DFT results

## W$_2$Mo (space group C2/m, No. 12)
SevenNet-l3i5 (machine-learned potential) results
mean atomic volume: 16.1 Å³ per atom